Calculated properties

Compound & Case & measured & Method & Remark & Result \\
\hline
Bi in contact with CdSe (0001̄) & - & - & r2SCAN with HSE06 band edges & this method failed a lab check: a barrier's change between two contacts on one III–V crystal; this method failed a lab check: a barrier's change between two nitrides or other such compounds on Si or Ge & n-SBH 0.29 eV; p-SBH 1.13 eV \\
cubic YNi₂ (111) on top of rhombohedral Ba₃P₂O₈ (0001) & - & - & r2SCAN+rVV10 with HSE06 band edges & this method failed a lab check: a barrier's change between two metals on one substrate & n-SBH 1.07 eV; p-SBH 5.98 eV \\
monolayer SnSe on Ru(11-20) & - & - & r2SCAN+rVV10 with HSE06 band edges & the sheet didn't stay whole; this method failed a lab check: a barrier's change between two contacts, against spectra & n-SBH 0.50 eV; p-SBH 1.045 eV \\
tetragonal Sn (110) on top of orthorhombic BaBr₂ (001) & - & - & r2SCAN+rVV10 with HSE06 band edges & this method failed a lab check: a barrier's change between two metals on one substrate & n-SBH 2.73 eV; p-SBH 2.46 eV \\
cubic YAg (110) on top of monoclinic Ba₂TiO₄ (010) & - & - & r2SCAN+rVV10 with HSE06 band edges & this method failed a lab check: a barrier's change between two metals on one substrate & n-SBH 1.79 eV; p-SBH 3.97 eV \\
hexagonal Tb (101̄0) on top of rhombohedral NaTmS₂ (101̄4) & - & - & r2SCAN+rVV10 with HSE06 band edges & this method failed a lab check: a barrier's change between two metals on one substrate; 4f levels left out & n-SBH 0.18 eV; p-SBH 2.99 eV \\
amorphous Ge₀.₇Zr₀.₃O₂/GaN & - & - & r2SCAN with hybrid band edges & a learned potential made the glass; this method failed a lab check: barrier for electrons & electron tunneling barrier 1.368 eV \\
Sn(100) on MgWO4(010) (wolframite structure) & - & - & r2SCAN+rVV10 with HSE06 band edges & - & n-SBH 0.84 eV \\
S in place of Ge at the interface of Al(001) on Ge(001) & 1.55×10¹⁴ per cm² & - & HSE06 & another sort of site lies lower; an idealized interface; the same calculation in r2SCAN failed its lab check & electron injection barrier at the contact 0.30 eV; Schottky barrier height for holes 0.45 eV \\
Sr₅Si₃ in contact with Si (110), with segregated B & - & - & r2SCAN with HSE06 band edges & this method failed its lab check & n-SBH 0.63 eV; p-SBH 0.49 eV \\
ScRu in contact with AlGaN₂ (0001) & - & - & r2SCAN with HSE06 band edges & this method failed its lab check & n-SBH 2.26 eV; p-SBH 1.92 eV \\
P-3m1 Sc2C(01-11) on R-3m KLaTe2(01-12) & - & - & r2SCAN+rVV10 with HSE06 band edges & this method failed a lab check: a barrier's change between two metals on one substrate & n-SBH 0.24 eV; p-SBH 1.72 eV \\
Fe₃Ga in contact with 6H-SiC (0001) & - & - & r2SCAN with HSE06 band edges & this method failed its lab check & n-SBH 1.42 eV; p-SBH 1.49 eV \\
NbGa₃ in contact with AlGaN₂ (101̄0) & - & - & r2SCAN with HSE06 band edges & this method failed its lab check & n-SBH 1.62 eV; p-SBH 2.57 eV \\
ZrGa₂ in contact with 4H-SiC (0001) & - & - & r2SCAN with HSE06 band edges & this method failed its lab check & n-SBH 1.11 eV; p-SBH 2.03 eV \\
Ga in place of Si at the interface of TiN(001) on Si(001) & 1.35×10¹⁴ per cm² & - & HSE06 & an idealized interface; the same calculation in r2SCAN failed its lab check & electron injection barrier at the contact 0.83 eV; Schottky barrier height for holes 0.32 eV \\
EuSi₂ in contact with Cd₂SeTe (001) & - & - & r2SCAN with HSE06 band edges & this method failed a lab check: a barrier's change between two contacts on one III–V crystal; this method failed a lab check: a barrier's change between two nitrides or other such compounds on Si or Ge & n-SBH -0.49 eV; p-SBH 1.59 eV \\
MoSi₂ in contact with AlN (0001) & - & - & r2SCAN with HSE06 band edges & this method failed its lab check & n-SBH 2.78 eV; p-SBH 2.83 eV \\
W on α-Ga2O3(11-20) & - & W on Ga2O3 (β): Schottky barrier for electrons = 0.91 eV (n-type, doping 5-8E18 per cm3, e-beam evaporated contact, ideality factor 1.40, I-V) & r2SCAN with HSE06 band edges & this method failed its lab check & n-SBH 0.41 eV; p-SBH 4.22 eV \\
TiNi₃ in contact with 6H-SiC (0001̄) & - & - & r2SCAN with HSE06 band edges & this method failed its lab check & n-SBH 1.70 eV; p-SBH 1.21 eV \\
amorphous Ga₀.₆P₀.₄O₁.₉/GaN & - & - & r2SCAN with hybrid band edges & a learned potential made the glass; this method failed a lab check: barrier for electrons & electron tunneling barrier 2.202 eV \\
V3Si on Si(110), with segregated C & - & - & r2SCAN with HSE06 band edges & this method failed its lab check & n-SBH 0.33 eV; p-SBH 0.79 eV \\
Pt in place of Ni at the interface of NiGe(001) on Ge(001) & 1.03×10¹⁴ per cm² & - & r2SCAN & the Fermi level reaches a band edge; an idealized interface; this method failed its lab check & electron injection barrier at the contact 0.38 eV; Schottky barrier height for holes -0.03 eV \\
tetragonal NbPd₃ (112) on top of HfO₂ (210) (Pca2₁) & - & - & r2SCAN+rVV10 with HSE06 band edges & this method failed a lab check: a barrier's change between two metals on one substrate & n-SBH 2.23 eV; p-SBH 3.81 eV \\
Al (111)/orthorhombic perovskite-structured YAlO₃ (001) & - & - & r2SCAN+rVV10 with HSE06 band edges & - & n-SBH 2.82 eV \\
Ho in contact with CdTe (110) & - & - & r2SCAN with HSE06 band edges & this method failed a lab check: a barrier's change between two contacts on one III–V crystal; this method failed a lab check: a barrier's change between two nitrides or other such compounds on Si or Ge; 4f levels left out & n-SBH -0.17 eV; p-SBH 1.42 eV \\
cubic Pd (110) on top of tetragonal Ga₂AsP (100) [zincblende (110)] & - & - & r2SCAN+rVV10 with HSE06 band edges & this method failed a lab check: a barrier's change between two metals on one substrate & n-SBH 1.12 eV; p-SBH 0.64 eV \\
amorphous MgO₀.₇₃N₀.₁₈/Si & - & - & r2SCAN with hybrid band edges & a learned potential made the glass; this method failed its lab check & electron tunneling barrier 0.658 eV; hole tunneling barrier 2.044 eV \\
amorphous Be₀.₈La₀.₂O₀.₆₇N₀.₂₉/4H-SiC & - & - & r2SCAN with hybrid band edges & a learned potential made the glass; this method failed a lab check: barrier for electrons & electron tunneling barrier 0.825 eV \\
P-6m2 NbN(10-11) on I41/a BaMoO4(101) & - & - & r2SCAN+rVV10 with HSE06 band edges & this method failed a lab check: a barrier's change between two metals on one substrate & n-SBH 0.28 eV; p-SBH 5.25 eV \\
MgLa in contact with Si (001) & - & - & r2SCAN with HSE06 band edges & this method failed its lab check & n-SBH 0.15 eV; p-SBH 0.97 eV \\
Pm-3m TiTc(110) on R-3 MgPSe3(0001) & - & - & r2SCAN+rVV10 with HSE06 band edges & this method failed a lab check: a barrier's change between two metals on one substrate & n-SBH 1.63 eV; p-SBH 1.38 eV \\